Simulation summary

compound  space group  case  theory  remark  substitution energy [eV]
TaGe  P213  Si at the Ge position, 1/16 substitution  HSE06  -  -0.26
AgGa3As2Se2  P-4m2  Al substituting for Ga (next to 2 As and 2 Se), 1 in 12  HSE06  doubtful: it includes the strain energy of another functional's geometry  -0.54